TaSi2 [P6_222, No. 180], random distribution of Si on the Ta sublattice, concentration 10% on the tantalum sublattice, 3.2 per 100 sites overall / LDA on PBEsol geometries (remark: many defects may have changed form on relaxing) / DOS at E_F: 0.32 states/(eV atom)
monoclinic HfO2 [P2_1/c, No. 14], As_{Hf}, N↑ − N↓ equivalent to 0 μB at q = +1 and 1 μB at q = 0 / hybrid DFT (HSE06) (remark: one charge is never the lowest (negative U); from an extrapolated curve; such barriers missed their lab check, and real ones can be far lower) / classical barrier for electron capture at charge state +1 (configuration-coordinate diagram): 0.12 eV